Computed values

| Crystal | System | Theory | Remark | Result |
|---|---|---|---|---|
| amorphous InGaZnO4 of low density (5.53 g/cm³) | In atom (bonded to 6 O; 2.87 Å from the defect) at interstitial H (charge +1; as a hydroxyl; nearest metals Zn at 2.3 Å, Ga at 2.5 Å, In at 2.6 Å, Zn at 2.8 Å and In at 2.9 Å) | LAK on r2SCAN geometries | such values missed their lab check, which had only other elements; a learned potential made the glass | quadrupole coupling C_Q of ¹¹⁵In 222 MHz |
| amorphous In2O3 | In atom (bonded to 5 O at 2.04 to 2.39 Å), defect-free, quenched sample 4 | HSE06 on r2SCAN geometries | such values missed their lab check, which had only other elements; a learned potential made the glass | quadrupole coupling C_Q of ¹¹⁵In -323 MHz |
| amorphous InGaZnO_x (In/Ga/Zn molar ratio 2/1/1) | In atom (bonded to 5 O; 3.12 Å from the defect) at interstitial H (charge -1; as H on metal; nearest metals Ga at 1.9 Å, In at 2.0 Å, Zn at 2.5 Å, In at 3.0 Å and In at 3.1 Å) | HSE06 on r2SCAN geometries | such values missed their lab check, which had only other elements; a learned potential made the glass; usually not the lowest form at this charge | quadrupole coupling C_Q of ¹¹⁵In 189 MHz |
| amorphous In-Ga-Zn oxide (In:Ga:Zn = 4:1:1) | In atom (bonded to 6 O; 2.78 Å from the defect) at an O vacancy holding two H (charge +2; as one H on metal and a hydroxyl; the missing O was bonded to 4 In; nearest metals In at 2.1 Å, In at 2.2 Å, In at 2.3 Å, In at 2.7 Å and In at 3.6 Å) | HSE06 on r2SCAN geometries | such values missed their lab check, which had only other elements; a learned potential made the glass; includes a lasting rearrangement of the glass | quadrupole coupling C_Q of ¹¹⁵In 121 MHz |
| amorphous InGaZnO_x (In/Ga/Zn molar ratio 1/1/4) | In atom (bonded to 5 O; 2.48 Å from the defect) at an O vacancy holding two H (charge 0; as two H on metals; the missing O was bonded to 4 Zn; nearest metals Zn at 1.9 Å, Zn at 2.0 Å, Zn at 2.1 Å, Zn at 2.1 Å and Zn at 3.7 Å) | HSE06 on r2SCAN geometries | such values missed their lab check, which had only other elements; a learned potential made the glass; includes a lasting rearrangement of the glass | quadrupole coupling C_Q of ¹¹⁵In 199 MHz |
| amorphous In-Zn mixed oxide with a molar In-to-Zn ratio of 1:3 | In atom (bonded to 6 O; 2.64 Å from the defect) at interstitial H (charge -1; as H on metal; nearest metals Zn at 1.7 Å, Zn at 1.7 Å, In at 2.6 Å, Zn at 2.8 Å and Zn at 3.0 Å) | r²SCAN | such values missed their lab check, which had only other elements; a learned potential made the glass; usually not the lowest form at this charge; includes a lasting rearrangement of the glass; the sign means little, as η is near 1 | quadrupole coupling C_Q of ¹¹⁵In -198 MHz; field-gradient asymmetry η 0.91 |
| amorphous InGaZnO_x (In/Ga/Zn molar ratio 10/1/1) | In atom (bonded to 5 O at 2.07 to 2.17 Å) (the higher in coupling of 2 such), quenched structure 2, no defects | r2SCAN with semicore states | such values missed their lab check, which had only other elements; a learned potential made the glass | quadrupole coupling C_Q of ¹¹⁵In 270 MHz |
| amorphous In-Zn mixed oxide with a molar In-to-Zn ratio of 1:1 | In atom (with a share of the trapped electrons; neighbours O at 2.04, 2.15, 2.29 and 2.29 Å; nearest metal Zn at 2.96 Å; 1.92 Å from the defect) at an O vacancy (charge 0; the missing O was bonded to 4 In; nearest metals In at 1.9 Å, In at 2.1 Å, In at 2.2 Å, In at 2.4 Å and Zn at 3.5 Å) | HSE06 on r2SCAN geometries | such values missed their lab check, which had only other elements; a learned potential made the glass; it may ionize in a larger cell | quadrupole coupling C_Q of ¹¹⁵In -236 MHz; field-gradient asymmetry η 0.69 |
| amorphous In-Ga-Zn oxide (In:Ga:Zn = 3:1:1) | In atom (bonded to 5 O at 2.03 to 2.31 Å), defect-free, quenched sample 1 | LAK on r2SCAN geometries | such values missed their lab check, which had only other elements; a learned potential made the glass | quadrupole coupling C_Q of ¹¹⁵In -232 MHz |
| amorphous InGaZnO_x (In/Ga/Zn molar ratio 4/2/3) | In atom (neighbours O at 2.18, 2.18, 2.19, 2.19 and 2.20 Å; H at 1.89 Å; nearest metal Ga at 2.97 Å; 1.89 Å from the defect) at an O vacancy holding two H (charge 0; as two H on metals; the missing O was bonded to 3 In; nearest metals In at 1.9 Å, In at 2.2 Å, In at 2.3 Å, Zn at 2.9 Å and Zn at 3.2 Å) | r²SCAN | such values missed their lab check, which had only other elements; a learned potential made the glass; the sign means little, as η is near 1 | quadrupole coupling C_Q of ¹¹⁵In 76 MHz; field-gradient asymmetry η 0.89 |
| amorphous InGaZnO_x (In/Ga/Zn molar ratio 1/2/1) | In atom (with a share of the trapped electrons; neighbours O at 2.07, 2.15 and 2.27 Å; nearest metal Ga at 2.70 Å; 2.58 Å from the defect) at interstitial H (charge -1; as a hydroxyl; nearest metals In at 2.6 Å, Ga at 2.6 Å, In at 2.6 Å, Ga at 2.9 Å and Ga at 3.3 Å) | HSE06 on r2SCAN geometries | such values missed their lab check, which had only other elements; a learned potential made the glass; metals trap two of the electrons, and in HSE06 such forms are almost never as stable as charge +1; includes a lasting rearrangement of the glass | quadrupole coupling C_Q of ¹¹⁵In -478 MHz; field-gradient asymmetry η 0.48 |
| amorphous In-Zn mixed oxide with a molar In-to-Zn ratio of 5:1 | In atom (bonded to 5 O at 2.11 to 2.17 Å), quenched structure 2, no defects | r2SCAN with semicore states | such values missed their lab check, which had only other elements; a learned potential made the glass | quadrupole coupling C_Q of ¹¹⁵In -185 MHz |
| amorphous InGaZnO_x (In/Ga/Zn molar ratio 1/3/6) | In atom (bonded to 4 O at 2.02 to 2.13 Å), quenched structure 1, no defects | r²SCAN | such values missed their lab check, which had only other elements; a learned potential made the glass | quadrupole coupling C_Q of ¹¹⁵In -227 MHz; field-gradient asymmetry η 0.73 |
| amorphous In-Ga-Zn oxide (In:Ga:Zn = 2:1:2) | In atom (bonded to 6 O; 3.59 Å from the defect) at an O vacancy holding two H (charge +2; as one H on metal and a hydroxyl; the missing O was bonded to 1 In, 1 Ga and 2 Zn; nearest metals Zn at 1.8 Å, Zn at 2.0 Å, Ga at 2.2 Å, In at 2.9 Å and Zn at 3.3 Å) | LAK on r2SCAN geometries | such values missed their lab check, which had only other elements; a learned potential made the glass; the sign means little, as η is near 1 | quadrupole coupling C_Q of ¹¹⁵In 134 MHz |
| amorphous InGaZnO_x (In/Ga/Zn molar ratio 5/1/6) | In atom (bonded to 6 O; 2.50 Å from the defect) at interstitial H (charge +1; as a hydroxyl; nearest metals Zn at 2.3 Å, In at 2.4 Å, In at 2.5 Å, Zn at 2.6 Å and In at 3.0 Å) | r²SCAN | such values missed their lab check, which had only other elements; a learned potential made the glass | quadrupole coupling C_Q of ¹¹⁵In -94 MHz; field-gradient asymmetry η 0.89 |
| amorphous In-Ga mixed oxide with a molar In-to-Ga ratio of 3:1 | In atom (bonded to 5 O at 2.10 to 2.17 Å), quenched structure 4, no defects | LAK on r2SCAN geometries | such values missed their lab check, which had only other elements; a learned potential made the glass | quadrupole coupling C_Q of ¹¹⁵In 184 MHz |